| Compound | System | Method | As–Si interatomic distance for the new bond in the product structure [Å] | H–Si interatomic distance for the new bond in the product structure [Å] |
|---|---|---|---|---|
| 2×1-reconstructed Si(001) with all other surface sites terminated by Cl | reaction AsH2C(CH3)3(g) → AsHC(CH3)3* + H* (dissociative adsorption) at the two atoms of one dimer (bare Si and bare Si), lateral cell size 2.36 nm² | r2SCAN+rVV10 | 2.40 | 1.49 |